First-principles data

1. hexagonal Mg3Zr4 (P63/m, No. 176): r²SCAN hyperbolic window width 0.00 eV, absorptive part ε2 of the interband dielectric function averaged from 800 to 2500 nm 48
2. Ba5SrZn4 (P4/mmm): r²SCAN hyperbolic window width 0.00 eV, absorptive part ε2 of the interband dielectric function averaged from 800 to 2500 nm 30
3. tetragonal Ca2Ni4GaAs3 (P-4m2, No. 115): r²SCAN hyperbolic window width 0.00 eV, absorptive part ε2 of the interband dielectric function averaged from 800 to 2500 nm 26
4. tetragonal Ni2ZnGa (P4/mmm, No. 123): r²SCAN hyperbolic window width 0.00 eV, absorptive part ε2 of the interband dielectric function averaged from 800 to 2500 nm 13
5. monoclinic Ca5Ir2Zn5 (C2/m, No. 12): r²SCAN hyperbolic window width 0.00 eV, absorptive part ε2 of the interband dielectric function averaged from 800 to 2500 nm 35
6. rhombohedral BiZrS2 (R-3m, No. 166): r²SCAN hyperbolic window width 0.00 eV, absorptive part ε2 of the interband dielectric function averaged from 800 to 2500 nm 15
7. La2PtZn (P21/m): r²SCAN hyperbolic window width 0.00 eV, absorptive part ε2 of the interband dielectric function averaged from 800 to 2500 nm 43
8. monoclinic Sr2Pd2Al (C2/c, No. 15): r²SCAN hyperbolic window width 0.00 eV, absorptive part ε2 of the interband dielectric function averaged from 800 to 2500 nm 40
9. tetragonal Sc5Rh2PdIn2 (P4/mbm, No. 127): r²SCAN hyperbolic window width 0.00 eV, absorptive part ε2 of the interband dielectric function averaged from 800 to 2500 nm 44
10. orthorhombic CoNiPd4 (Cmmm, No. 65): r²SCAN hyperbolic window width 0.00 eV, absorptive part ε2 of the interband dielectric function averaged from 800 to 2500 nm 44
11. rhombohedral ScHf3Mo8 (R3m, No. 160): r²SCAN hyperbolic window width 0.00 eV, absorptive part ε2 of the interband dielectric function averaged from 800 to 2500 nm 43
12. tetragonal MnNi3Zn2 (P4/mmm, No. 123): r²SCAN hyperbolic window width 0.00 eV, absorptive part ε2 of the interband dielectric function averaged from 800 to 2500 nm 23